Calculations on tetragonal Fe2Co3Pt3 (space group P-4m2) with MACE-MPA-0 (machine-learned potential) yield a volume of 13.3 Å³/atom. Calculations on rhombohedral Mn3FeSi4 (space group R3) (under +1.5% shear between [0001] and [11-20]) with PBE yield a mean density of states in a window of roughly ±0.2 eV centred on EF of 0.996 states/eV per atom. With PBEsol, we obtain for W4Mo3 (space group Fmmm) (-0.5% biaxial strain in the (001) plane) a largest Mo–ligand distance in the first coordination shell of 2.725 Å and an out-of-plane strain normal to (001) of 0.427 %. Calculations on tetragonal CdCrF4 (space group I4/mcm) with LDA+U yield a net spin moment of 0.67 Bohr magnetons per atom.